Calculated properties

YMg$_4$Ag$_2$ (No. 65) by DFT-r2SCAN → intensity reflection coefficient at 450 nm 69 %, intensity reflection coefficient at 550 nm 69 %, intensity reflection coefficient at 633 nm 68 %, intensity reflection coefficient at 650 nm 69 %
Y3TiPd12 (P4/mmm) by DFT-r2SCAN → intensity reflection coefficient at 450 nm 56 %, intensity reflection coefficient at 550 nm 50 %, intensity reflection coefficient at 633 nm 52 %, intensity reflection coefficient at 650 nm 53 %
MnFeN$_2$ (No. 122) by DFT-r2SCAN → intensity reflection coefficient at 450 nm 42 %, intensity reflection coefficient at 550 nm 42 %, intensity reflection coefficient at 633 nm 42 %, intensity reflection coefficient at 650 nm 41 %
UAu2In (Fm-3m) by DFT-r2SCAN → intensity reflection coefficient at 450 nm 45 %, intensity reflection coefficient at 550 nm 59 %, intensity reflection coefficient at 633 nm 68 %, intensity reflection coefficient at 650 nm 69 %
Ca$_2$Cu$_4$Zn$_3$Al (No. 115) by DFT-r2SCAN → intensity reflection coefficient at 450 nm 72 %, intensity reflection coefficient at 550 nm 82 %, intensity reflection coefficient at 633 nm 84 %, intensity reflection coefficient at 650 nm 84 %
LaNi$_3$Au$_2$ (No. 191) by DFT-r2SCAN → intensity reflection coefficient at 450 nm 52 %, intensity reflection coefficient at 550 nm 57 %, intensity reflection coefficient at 633 nm 58 %, intensity reflection coefficient at 650 nm 58 %
ZrPd$_6$Cu (No. 123) by DFT-r2SCAN → intensity reflection coefficient at 450 nm 61 %, intensity reflection coefficient at 550 nm 57 %, intensity reflection coefficient at 633 nm 55 %, intensity reflection coefficient at 650 nm 53 %
Ir$_5$In$_6$ (No. 71) by DFT-r2SCAN → intensity reflection coefficient at 450 nm 44 %, intensity reflection coefficient at 550 nm 47 %, intensity reflection coefficient at 633 nm 55 %, intensity reflection coefficient at 650 nm 58 %